Calculated properties

α-Al2O3 (R-3c), Ca on Al's site next to Y on Al's site, charge 0, spin 1/2, about C1 symmetry by r2SCAN on HSE06 geometries → total aluminum spin population -0.02 electrons, total calcium spin population 0.00 electrons, total oxygen spin population 1.01 electrons, total yttrium spin population 0.01 electrons